Calculated properties

| formula | symmetry | method | electronic permittivity | refractive index | birefringence | reflectance below the gap | electronic polarisability [Å³ per formula unit] |
|---|---|---|---|---|---|---|---|
| LiZnBO3 | P-1 | HSE06 | 2.82 | 1.68 | 0.079 | 0.064 | 5.32 |